Al(N(CH3)2)3 adsorbed on Al/Sc-terminated Al3Sc(111) precovered with 5.4 I per nm², 2.03 nm² cell
functional: RPBE//rev-vdW-DF2
remark: a rough estimate, and no saddle
energy to press the molecule through the layer, relative to the gas: 3.06 eV

H2* on Rh(211) at an acac precoverage of 2.2 nm⁻², 1.78 nm² cell, acac: acetylacetonate
functional: rev-vdW-DF2
remark: a rough estimate, and no saddle
energy to press the molecule through the layer, relative to the gas: 0.19 eV

SiH4 adsorbed on Si-terminated TaSi2(10-12) precovered with 6.5 I per nm², 1.53 nm² cell
functional: RPBE//rev-vdW-DF2
remark: the search may have missed a lower arrangement of the layer; a rough estimate, and no saddle; the path's top lies elsewhere
energy to press the molecule through the layer, relative to the gas: 2.50 eV

IrCl3 adsorbed on Si-terminated IrSi(011) (axes b < a < c) precovered with 7.6 Cl per nm², 1.57 nm² cell
functional: optB88-vdW//rev-vdW-DF2
remark: a rough estimate, and no saddle; the path's top lies elsewhere
energy to press the molecule through the layer, relative to the gas: 0.97 eV

Ru(CO)4 adsorbate on the Al termination of RuAl(100) with an existing CO adlayer (7.4 CO nm⁻²), 1.07 nm² cell
functional: optB88-vdW//rev-vdW-DF2
remark: a rough estimate, and no saddle
energy to press the molecule through the layer, relative to the gas: 0.16 eV

TaCl5 on Al-terminated Al3Ta(110) with 4.3 I atoms per nm² preadsorbed, 1.4 nm² cell
functional: optB88-vdW//rev-vdW-DF2
remark: a rough estimate, and no saddle; the path's top lies elsewhere
energy to press the molecule through the layer, relative to the gas: 0.12 eV